| Compound | Symmetry | Case | Method | Remark | Result |
|---|---|---|---|---|---|
| Al3CuMg3Ge2 | P31m, No. 157 | bismuth substitutional on germanium, 1 in 6 | DFT-r2SCAN | - | substitution energy 1.04 eV |
| Rh3IrCa2 | R-3m, No. 166 | - | DFT-r2SCAN | - | volume 17.7 Å³ per atom |
| Cu2CaGeSe4(100) slab | I-42m, No. 121 | 15.2 Å film | r2SCAN+rVV10+SOC | doubtful: it includes the strain energy of another functional's geometry | surface energy 0.78 J/m² |
| Al3Cu2 | P-3m1, No. 164 | sodium substitutional on aluminum (11-fold site), 1 in 27 | DFT-PBEsol | doubtful | substitution energy 0.91 eV |
| IrSr6Ba8 | R-3, No. 148 | neutral carbon interstitial, 30-atom cell, from the pure elements | optPBE-vdW | doubtful: it includes the strain energy of another functional's geometry | defect formation energy 0.95 eV |
| IrSrSiGe2 | Fmm2, No. 42 | - | DFT (LDA) | - | density of states within about 0.4 eV of the Fermi level 0.365 states/eV per atom |
| AuLaSi | P6_3/mmc, No. 194 | neutral silicon vacancy, 24-atom cell | DFT-r2SCAN | - | density of states within about 0.4 eV of the Fermi level 0.553 states/eV per atom |
| GeSSe | P21/c | sheet, 2 layers | DFT (LDA) | - | electron affinity 4.22 eV |
| InBa3S4Cl | I4/mcm, No. 140 | neutral barium vacancy (10-fold site), 36-atom cell | DFT-r2SCAN | - | net spin moment of the cell 2 μB; largest spin moment on one atom 0.125 μB |
| ZnNaRbS2 | C2/c, No. 15 | - | DFT-r2SCAN | - | hole mass (harmonic mean over directions) 0.993 m_e |
| Sn7Ti10(11-20) slab | P-31m, No. 162 | 8.1 Å film | DFT-HSE06 | - | calculated band gap 0.00 eV |
| WCrB2 | I41md | - | PBEsol+DMFT | - | largest lasting moment of a d shell in the paramagnet 0.249 μB; largest instantaneous moment of a d shell 1.891 μB; mass enhancement of the quasiparticles 1.197 |
| ZrAuIn | P63mc | (11-20) surface, 6.9 Å film | DFT-r2SCAN | - | surface energy 1.61 J/m² |
| Hg2CuBSe3S | P1, No. 1 | - | DFT-r2SCAN | - | density 7.134 g/cm³; mean distance to the nearest neighbour 2.199 Å; mean distance from S to its nearest neighbour 1.904 Å; mean distance from Se to its nearest neighbour 2.095 Å |
| chalcopyrite-type CuPN2 | - | - | HISS | - | calculated widest gap near the Fermi level 3.997 eV; calculated gap between filled and empty levels 3.997 eV |
| SnPd5Se2 | - | nickel substitutional on palladium (10-fold site) in a sheet, 1 in 20 | r2SCAN+rVV10 | - | calculated gap between filled and empty levels 0.000 eV |
| Sn2Zr3Se8 | C2/m | Ga substituting for Sn, 1 in 4 | DFT-PBEsol | - | lattice constant a 14.11 Å; lattice constant b 7.577 Å; lattice constant c 6.639 Å; mean distance from the doped site to its 6 nearest neighbours 2.815 Å; change in volume per atom -2.440 % |
| AlGa2Ni4Y(11-20) slab | R-3m, No. 166 | 6.0 Å film | DFT-r2SCAN | - | mean distance to the nearest neighbour 2.422 Å; distance between the film's outermost nuclei 4.274 Å; shortest distance between two atoms 2.299 Å |
| AuV8(110) slab | I4/mmm, No. 139 | 6.3 Å film | r2SCAN+SOC | - | work function 4.68 eV |
| Nb2Ir3Co3 | Amm2 | - | PET-OMat-S (machine-learned potential) | - | volume 13.9 Å³ per atom |
| Nb2YB6(10-10) slab | P6/mmm, No. 191 | 14.1 Å film | DFT-HSE06 | doubtful: it includes the strain energy of another functional's geometry | surface energy 3.90 J/m² |
| PdLa2Ge2 | C2/m, No. 12 | - | DFT-r2SCAN | - | density of states within about 0.4 eV of the Fermi level 0.534 states/eV per atom |
| Mo2Co3Si4 | Imm2 | (100) surface, 7.7 Å film | optPBE-vdW | - | work function 4.80 eV |
| Ga4InPAs4 | Imm2, No. 44 | - | DFT-PBEsol | - | energy of formation -0.29 eV per atom |
| MgS | P63mc | P substituting for S (site 2 of 3), 1 in 24 | r2SCAN+rVV10 | - | net spin moment of the cell 1 μB; largest spin moment on one atom 0.327 μB |
| ZnAgCuSiS4 | Pc, No. 7 | - | PET-OMat-S+D3(BJ) (machine-learned potential) | - | shear modulus (Hill average) 26.22 GPa; Young's modulus (Hill average) 70.75 GPa; highest zone-centre vibration of the computed cell 519.7 cm⁻¹; energy of mixing from Cu2ZnSiS4 and Ag2ZnSiS4 in the Pmn21 structure 7.773 meV/atom; Poisson's ratio (Hill average) 0.349; longitudinal speed of sound in a polycrystal 5.125 km/s |
| In8Co | P-62m, No. 189 | - | PET-OMat-S (machine-learned potential) | - | lowest optical phonon at the zone centre (negative if imaginary) 41.39 cm⁻¹ |
| Nb4Ta2C3 | Cm, No. 8 | neutral niobium vacancy (site 1 of 4), 27-atom cell, from the pure elements | DFT-PBEsol | - | defect formation energy 5.03 eV |
| FeLa2MgSe6 | R-3, No. 148 | - | DFT-HSE06 | - | largest spin moment on one atom 1.349 μB |
| CuAsO4 | I-4 | Ag substituting for Cu, 1 in 4 | DFT-HSE06 | doubtful: it includes the strain energy of another functional's geometry | substitution energy 1.29 eV |
| CaGe2P2 | R-3m, No. 166 | neutral argon interstitial, 35-atom cell | r2SCAN+rVV10 | - | density of states within about 0.4 eV of the Fermi level 0.117 states/eV per atom |
| In3AsSb2 | P1 | - | mBEEF | - | density of states within about 0.4 eV of the Fermi level 0.400 states/eV per atom |